When a wurtzite Al0.67Sc0.33N(0001) film sandwiched between two Mo(110) electrodes under short-circuit boundary conditions (8 cation planes thick, ordered alloy with zigzag chains of the rarer cation, bcc Mo strained to fit the film, single domain, with Ti in place of the metal of the electrode's first plane at its top interface, polarized away from the top interface) is calculated with RPBE on r2SCAN+rVV10 geometries (remark: not checked against measurements), the shift in the top-interface electron SBH from the unmodified interface's is -0.49 eV.
We ran TASK on r2SCAN+rVV10 geometries on a shorted capacitor of polar (Pca21) Hf0.5Zr0.5O2 (001) between W(110) electrodes (8 cation planes thick, ordered alloy, bcc W strained to fit the film, abrupt single-domain model, polarization counted from cubic fluorite, with Ti in place of the metal of the electrode's first plane at its top interface, polarized away from the top interface) (remark: not checked against measurements) and found that its shift in the top-interface electron SBH from the unmodified interface's is -0.45 eV.